Q: What does PBEsol on HSE06 geometries give for Au on the In site in cubic InP [F-43m] (charge +1, spin 3/2, about Td symmetry, nucleus: P with 4 In at 2.56 Å, 10.54 Å from the atom with the most spin, mean of 12 alike) (remark: the ground state is unsure; a mean over unlike nuclei or directions; not a gapped ground state in this method; the isotropic part lacks core polarization; in a test radical the isotropic part was over 25% off the all-electron value)?
A: The isotropic ³¹P hyperfine coupling a is 2.90 MHz and the axial ³¹P hyperfine coupling b (A∥ = a + 2b) is 0.92 MHz.